Relaxed structures from a DFT study of Cu on Y's site in Y2O3 (Ia-3); on the Y site with 6 O at a mean 2.28 Å

They can include metastable forms, forms that only their symmetry keeps from distorting, and reference structures, such as a clean host or a free molecule. Many lattices were held, and may come from another functional. Learned potentials proposed many of the starting structures, and made any amorphous part.

A supercell with the defect (1 Cu, 96 O and 63 Y atoms, charge +1, net moment 1 μB), relaxed in HSE06:
160
Lattice="0 -10.6089 -10.6089 -10.6089 10.6089 0 10.6089 0 -10.6089" pbc="T T T"
Y 5.312 -5.314 -21.212
O 6.784 -6.697 -20.151
O 9.562 -9.136 -19.829
O 1.399 -1.054 -19.792
Y 7.602 -5.31 -18.553
Y -2.301 -0.016 -18.568
Y 5.3 -2.658 -18.218
Y -0.009 2.655 -18.212
O 9.211 -6.356 -17.384
O 3.927 -4.278 -17.396
O 1.377 1.043 -17.414
O 6.342 -6.808 -17.274
O 1.052 -3.83 -17.302
O -1.032 -1.496 -17.302
O 3.808 -1.385 -16.977
O 6.778 -3.94 -16.939
O -1.508 1.37 -16.94
Y 7.936 -7.633 -15.9
Y 0.026 -5.322 -15.907
Y 5.295 -5.329 -15.906
Y 10.601 -5.305 -15.913
Y 2.655 -3.008 -15.914
Y -2.632 -2.322 -15.923
Y 0.004 -0.005 -15.913
Y 2.651 2.309 -15.913
O -1.474 -3.947 -14.869
O 9.124 -3.914 -14.865
O 1.494 -1.386 -14.872
O -3.927 1.36 -14.853
O 3.817 -6.794 -14.844
O 4.262 -3.85 -14.531
O -4.235 -1.522 -14.534
O 6.339 -1.495 -14.537
O 1.042 1.491 -14.538
O -1.06 3.817 -14.532
O 3.619 -9.962 -14.397
O 6.665 -6.383 -14.374
O 1.394 -4.267 -14.428
O -1.38 -1.049 -14.424
O 3.923 1.047 -14.427
Y 5.292 -7.964 -13.564
Y 0.007 -2.657 -13.608
Y -3.004 -0.006 -13.263
Y 2.305 0 -13.266
Y 7.596 0.003 -13.258
Y -2.303 5.311 -13.259
Y -2.297 -5.3 -13.248
Y 3 -5.312 -13.245
Y -5.27 -2.67 -12.926
Y 5.304 -2.658 -12.913
Y 0.006 2.658 -12.92
Y -0.025 -7.914 -12.753
O -6.686 -0.948 -12.154
O 1.379 -6.272 -12.056
O -3.913 -4.26 -12.103
O 6.704 -4.253 -12.097
O 3.921 -1.048 -12.106
O -1.385 1.056 -12.112
O 1.39 4.27 -12.113
O 4.269 -6.79 -11.977
O -1.052 -3.799 -11.979
O 1.042 -1.488 -11.994
O -4.247 1.505 -11.987
O 6.333 1.489 -11.987
O 4.261 3.827 -11.993
O -0.989 6.865 -11.993
O 3.819 -3.925 -11.653
O -3.844 -1.371 -11.653
O 6.787 -1.381 -11.653
O 1.491 1.386 -11.657
O -1.478 3.952 -11.655
O -1.514 -6.666 -11.61
O 1.331 -9.059 -11.461
Y 0.035 -10.549 -10.63
Y 2.637 -7.585 -10.58
Y -0.003 -5.269 -10.572
Y -2.66 -2.99 -10.597
Y -7.903 -2.299 -10.605
Y 2.65 -2.306 -10.617
Y -0.001 0.004 -10.621
Y 5.296 -0.007 -10.613
Y -5.306 0.058 -10.605
Y -2.638 2.325 -10.611
Y 7.932 2.287 -10.586
Y 2.658 3 -10.615
Y -5.295 5.311 -10.6
Y 0.021 5.317 -10.618
Y -2.642 7.623 -10.607
O -1.496 -1.371 -9.567
O -3.805 3.93 -9.56
O 1.519 6.7 -9.585
O -1.47 9.226 -9.574
O 1.487 -3.903 -9.544
O -6.783 1.403 -9.548
O 3.81 1.38 -9.548
O -6.324 -1.477 -9.255
O 1.028 -6.753 -9.187
O -4.266 -3.821 -9.223
O 4.258 -1.499 -9.238
O -1.044 1.495 -9.235
O 1.047 3.823 -9.236
O -4.24 6.795 -9.23
O -1.394 -4.238 -9.094
O 1.376 -1.034 -9.126
O 6.677 1.033 -9.111
O -3.923 1.06 -9.128
O -6.672 4.29 -9.088
O 3.929 4.254 -9.119
O -1.36 6.349 -9.127
Y 0.001 -2.641 -8.304
Y 5.302 2.641 -8.291
Y -5.302 2.671 -8.293
Y 0.014 7.962 -8.32
Y -7.61 0.013 -7.967
Y -2.323 0.004 -7.977
Y 2.996 -0.019 -7.972
Y -2.976 5.302 -7.957
Y 2.312 5.302 -7.964
Y 2.301 -5.296 -7.941
Y 0.005 2.65 -7.622
Y -5.295 7.94 -7.625
O -3.927 -1.053 -6.801
O 1.374 1.023 -6.789
O -1.358 4.249 -6.787
O -6.683 6.35 -6.77
O -3.932 9.544 -6.786
O 1.044 -3.787 -6.667
O -1.051 -1.488 -6.68
O -6.351 1.491 -6.685
O -4.24 3.813 -6.676
O 4.267 1.465 -6.642
O 3.806 -1.413 -6.388
O -1.493 1.372 -6.363
O 1.525 3.89 -6.353
O -3.803 6.675 -6.355
O -9.129 3.931 -6.331
Y -0.057 -0.024 -5.351
Y -2.678 -2.313 -5.302
Y -5.313 0.002 -5.309
Y 2.662 2.261 -5.339
Y -2.641 2.993 -5.296
Y -5.286 5.299 -5.305
Y -7.929 7.605 -5.321
Y -5.341 10.52 -5.294
O -3.817 1.378 -4.265
O -6.79 3.932 -4.26
O 1.537 -1.225 -4.235
O 0.792 1.767 -4.049
O -1.005 3.78 -3.91
O -6.339 6.805 -3.928
O -1.381 -1.045 -3.827
O -3.903 4.258 -3.809
O -9.22 6.4 -3.824
Y 0.006 -2.635 -3.029
Y -5.305 2.654 -3.002
Cu -8.025 10.01 -2.782
Y -7.601 5.316 -2.656
O -9.252 9.16 -1.612
O -1.415 1.03 -1.469
O -6.76 6.709 -1.054

A supercell with the defect (1 Cu, 96 O and 63 Y atoms, charge +1, net moment 3 μB), relaxed in HSE06:
160
Lattice="0 -10.6089 -10.6089 -10.6089 10.6089 0 10.6089 0 -10.6089" pbc="T T T"
Y 5.285 -5.285 -21.213
O 6.782 -6.672 -20.159
O 9.607 -9.157 -20
O 1.336 -0.936 -19.856
Y 7.605 -5.287 -18.556
Y -2.273 -0.039 -18.641
Y 5.293 -2.644 -18.214
Y 0.043 2.669 -18.241
O 9.24 -6.35 -17.424
O 3.926 -4.255 -17.399
O 1.382 1.053 -17.417
O 6.352 -6.783 -17.293
O 1.043 -3.803 -17.301
O -1.043 -1.488 -17.346
O -1.489 1.383 -17.083
O 3.798 -1.368 -16.968
O 6.796 -3.909 -16.948
Y 7.961 -7.616 -15.94
Y 0.004 -5.311 -15.906
Y 5.304 -5.302 -15.907
Y 2.647 -2.999 -15.914
Y -2.648 -2.304 -15.937
Y -0.003 -0.002 -15.94
Y 2.652 2.302 -15.912
O 3.819 -6.685 -14.862
O -1.494 -3.93 -14.874
O 9.124 -3.9 -14.862
O 1.474 -1.378 -14.884
O -3.799 1.376 -14.885
O -4.257 -1.495 -14.55
O 4.257 -3.816 -14.525
O 6.353 -1.474 -14.502
O -1.382 -1.039 -14.456
O 1.032 1.485 -14.55
O -1.045 3.812 -14.549
O 3.921 -9.567 -14.41
O 6.693 -6.356 -14.435
O 1.38 -4.262 -14.414
O 3.921 1.046 -14.424
Y 5.312 -7.959 -13.609
Y -0.007 -2.653 -13.618
Y -2.301 -5.316 -13.266
Y 2.999 -5.316 -13.257
Y -2.996 -0.004 -13.272
Y 2.292 -0.002 -13.268
Y -2.304 5.293 -13.267
Y 7.568 -0.057 -13.243
Y -5.303 -2.656 -12.924
Y 5.285 -2.667 -12.898
Y -0.001 2.649 -12.919
Y 0.023 -7.979 -12.827
O 1.38 -6.403 -12.096
O -3.926 -4.267 -12.097
O 6.693 -4.258 -12.101
O -6.701 -1.053 -12.102
O 3.915 -1.039 -12.095
O -1.379 1.039 -12.103
O 1.382 4.258 -12.097
O 4.256 -6.808 -11.982
O -1.043 -3.834 -11.993
O 1.036 -1.492 -11.995
O -4.256 1.482 -11.994
O 6.4 1.487 -11.999
O 4.269 3.809 -11.985
O -1.038 6.778 -11.998
O -1.499 -6.734 -11.655
O -3.816 -1.386 -11.663
O 1.489 1.38 -11.659
O -1.485 3.921 -11.657
O 3.81 -3.931 -11.646
O 6.765 -1.388 -11.635
O 1.443 -9.316 -11.55
Y 2.657 -7.637 -10.581
Y -0.003 -5.3 -10.603
Y -2.654 -3.003 -10.613
Y -7.957 -2.276 -10.617
Y 2.641 -2.302 -10.609
Y -5.292 -0.002 -10.614
Y -0.002 0 -10.609
Y 5.28 -0.004 -10.596
Y -2.646 2.3 -10.611
Y 7.878 2.339 -10.584
Y 2.649 3.002 -10.608
Y -5.297 5.301 -10.605
Y 0.005 5.3 -10.611
Y -2.626 7.62 -10.634
Cu 0.109 10.472 -10.63
O -1.353 9.273 -9.689
O 1.48 -3.924 -9.569
O -1.492 -1.385 -9.557
O -6.764 1.384 -9.563
O 3.812 1.383 -9.556
O -3.804 3.926 -9.563
O 1.503 6.71 -9.569
O 1.051 -6.783 -9.232
O -4.264 -3.802 -9.225
O -6.38 -1.488 -9.227
O 4.254 -1.484 -9.229
O -1.039 1.489 -9.224
O 1.042 3.824 -9.224
O -4.243 6.807 -9.237
O -1.381 -4.266 -9.125
O 1.377 -1.045 -9.114
O -3.915 1.037 -9.122
O 6.688 1.059 -9.117
O -6.683 4.254 -9.116
O 3.918 4.264 -9.114
O -1.372 6.385 -9.123
Y 0.025 7.983 -8.359
Y -0.004 -2.65 -8.3
Y -5.286 2.655 -8.302
Y 5.285 2.661 -8.284
Y 2.312 -5.291 -7.959
Y -7.618 0.03 -7.983
Y -2.3 0.002 -7.953
Y -2.988 5.313 -7.957
Y 2.993 0 -7.946
Y 2.3 5.312 -7.95
Y 0.004 2.653 -7.602
Y -5.304 7.955 -7.616
O -3.928 -1.04 -6.782
O 1.38 1.041 -6.765
O -1.375 4.26 -6.787
O -6.687 6.352 -6.793
O -3.906 9.567 -6.834
O 1.049 -3.811 -6.681
O -1.041 -1.489 -6.662
O -6.353 1.49 -6.691
O 4.252 1.496 -6.674
O -4.248 3.815 -6.683
O -9.131 3.915 -6.366
O -3.817 6.686 -6.357
O 3.815 -1.378 -6.345
O -1.483 1.378 -6.341
O 1.495 3.923 -6.342
Y -0.001 -5.297 -5.306
Y -2.659 -2.294 -5.304
Y -5.315 0.008 -5.31
Y 0.001 0.009 -5.289
Y 5.311 0 -5.312
Y 2.65 2.304 -5.283
Y -2.643 2.995 -5.296
Y -5.301 5.305 -5.31
Y -7.957 7.616 -5.292
O -6.795 3.92 -4.264
O 1.484 -1.382 -4.205
O -3.803 1.366 -4.239
O 1.034 1.492 -3.868
O -1.032 3.785 -3.892
O -6.351 6.789 -3.926
O -1.387 -1.001 -3.769
O -3.923 4.254 -3.816
O -9.237 6.356 -3.802
Y -0.025 -2.648 -2.985
Y -5.303 2.657 -3.007
Y -7.61 5.302 -2.655
Y 2.287 0.016 -2.618
O -9.655 9.193 -1.309
O -1.236 0.857 -1.146
O -6.806 6.693 -1.051
